First-principles data

With PBEsol+DMFT, we obtain for MoO4Sn (I41md) a largest lasting moment of a d shell in the paramagnet of 1.752 μB and a largest instantaneous moment of a d shell of 2.160 μB.
Calculations on Ru2Ge (P63/mmc) (on the lattice of Co2Ge) with PBEsol+DMFT yield a largest lasting moment of a d shell in the paramagnet of 0.231 μB, a largest instantaneous moment of a d shell of 1.494 μB and a mass enhancement of the quasiparticles of 1.227.
With PBEsol+DMFT, we obtain for Pd4RhZn5 (P4/mmm) (+3% [001] uniaxial strain) a largest lasting moment of a d shell in the paramagnet of 0.030 μB, a largest instantaneous moment of a d shell of 0.991 μB and a mass enhancement of the quasiparticles of 1.016.
With PBEsol+DMFT, we obtain for infinite-layer LaNiO2 a largest lasting moment of a d shell in the paramagnet of 0.740 μB, a largest instantaneous moment of a d shell of 1.082 μB and a mass enhancement of the quasiparticles of 9.232.
Calculations on Cr3Ge (Fm-3m) ((111) in-plane biaxial strain of -0.5%) with PBEsol+DMFT yield a largest lasting moment of a d shell in the paramagnet of 0.610 μB, a largest instantaneous moment of a d shell of 2.098 μB and a mass enhancement of the quasiparticles of 1.602.
With PBEsol+DMFT, we obtain for Se6Sn2V (C2/m) (+1% [010] uniaxial strain) a largest lasting moment of a d shell in the paramagnet of 1.297 μB, a largest instantaneous moment of a d shell of 2.079 μB and a mass enhancement of the quasiparticles of 2.088.
With PBEsol+DMFT, we obtain for CoCr8 (I4/mmm) a largest lasting moment of a d shell in the paramagnet of 0.770 μB, a largest instantaneous moment of a d shell of 1.961 μB and a mass enhancement of the quasiparticles of 1.605.
Calculations on Fe2N6Y (P6/mmm) with PBEsol+DMFT yield a largest lasting moment of a d shell in the paramagnet of 0.102 μB, a largest instantaneous moment of a d shell of 1.566 μB and a mass enhancement of the quasiparticles of 1.167.
Calculations on FeIrLaSn2 (I-4m2) with PBEsol+DMFT (remark: not the ground state) yield a largest lasting moment of a d shell in the paramagnet of 1.930 μB, a largest instantaneous moment of a d shell of 2.396 μB and a mass enhancement of the quasiparticles of 3.289.
Calculations on AgTi (Fd-3m) with PBEsol+DMFT yield a largest lasting moment of a d shell in the paramagnet of 0.658 μB, a largest instantaneous moment of a d shell of 1.802 μB and a mass enhancement of the quasiparticles of 1.482.
With PBEsol+DMFT, we obtain for Ba4NiPdSr6 (Pmmm) a largest lasting moment of a d shell in the paramagnet of 0.000 μB, a largest instantaneous moment of a d shell of 0.749 μB and a mass enhancement of the quasiparticles of 1.001.
With PBEsol+DMFT, we obtain for C4H12Cl2CuN20 (P4nc) a largest lasting moment of a d shell in the paramagnet of 0.747 μB and a largest instantaneous moment of a d shell of 0.883 μB.
Calculations on AlIrLiV (F-43m) (in the unit cell of LiTaIrAl) with PBEsol+DMFT yield a largest lasting moment of a d shell in the paramagnet of 0.153 μB, a largest instantaneous moment of a d shell of 1.944 μB and a mass enhancement of the quasiparticles of 1.239.
With PBEsol+DMFT, we obtain for MoAs2 (Cmc21) (-1% biaxial strain in the (001) plane) a largest lasting moment of a d shell in the paramagnet of 0.042 μB, a largest instantaneous moment of a d shell of 1.727 μB and a mass enhancement of the quasiparticles of 1.107.
Calculations on MnN (I4/mmm) ((001) in-plane biaxial strain of +1%) with PBEsol+DMFT yield a largest lasting moment of a d shell in the paramagnet of 3.425 μB and a largest instantaneous moment of a d shell of 3.651 μB.
With PBEsol+DMFT, we obtain for In3Ni2 (P-3m1) (-2.4% [0001] uniaxial strain) a largest lasting moment of a d shell in the paramagnet of 0.043 μB, a largest instantaneous moment of a d shell of 0.952 μB and a mass enhancement of the quasiparticles of 1.214.